* Sn2SiGe2 (space group #160), under biaxial strain of +2.4% in the (0001) plane: TM density of states within about 0.2 eV of the Fermi level 0.078 states/eV per atom
* Sr2HfBiO6 (space group P-1): optPBE-vdW density of states within about 0.2 eV of the Fermi level 0.277 states/eV per atom
* Cr2Mo2C3 (space group #12), uniaxial [010] strain of +1.5%: OFR2 density of states within about 0.2 eV of the Fermi level 0.714 states/eV per atom
* face-centered cubic Rh, uniaxial [111] strain of -1.2%: revTPSS density of states within about 0.2 eV of the Fermi level 1.260 states/eV per atom, mean Fermi velocity 6.258 10⁵ m/s, energy relative to the unstrained cell 3.378 meV/atom, uniaxial stress, positive in tension -6.654 GPa
* FeZrH (space group #51): SOGGA density of states within about 0.2 eV of the Fermi level 0.461 states/eV per atom, spin polarisation near the Fermi level 39.91 %, largest spin moment on one atom 1.192 μB, magnetocrystalline anisotropy (positive for an easy axis) -0.015 meV/atom, magnetocrystalline anisotropy per volume (positive for an easy axis) -0.213 MJ/m³, orbital moment of the most magnetic element 0.032 μB
* WC (space group #141): r²SCAN density of states within about 0.2 eV of the Fermi level 0.416 states/eV per atom
* LaCuGe (space group P-6m2), +1.5% biaxial strain in the (0001) plane: HSE06 density of states within about 0.2 eV of the Fermi level 0.400 states/eV per atom, mean Fermi velocity 2.839 10⁵ m/s, energy relative to the unstrained cell 5.629 meV/atom, mean in-plane stress, positive in tension 2.657 GPa
* PtNi2Ti (space group #123): mBEEF density of states within about 0.2 eV of the Fermi level 0.261 states/eV per atom, mean Fermi velocity 2.793 10⁵ m/s